{"formula": "short-circuited SrMoO₃/PbTiO₃/SrMoO₃ (001) capacitor with a tetragonal P4mm film and MoO₂-terminated electrodes", "case": "17 cation planes thick, ending in PbO, cubic perovskite SrMoO3 strained to fit the film, abrupt single-domain model, planes counted from the interface that the polarization points away from", "xc": "r2SCAN+rVV10", "remark": "not checked against measurements", "g(EF) for cation layer 1 [per eV per cation]": 0.023, "g(EF) for cation layer 2 [per eV per cation]": 0.035, "g(EF) for cation layer 3 [per eV per cation]": 0.0013, "g(EF) for cation layer 4 [per eV per cation]": 0.0025, "g(EF) for cation layer 5 [per eV per cation]": 0.00034, "g(EF) for cation layer 6 [per eV per cation]": 0.025}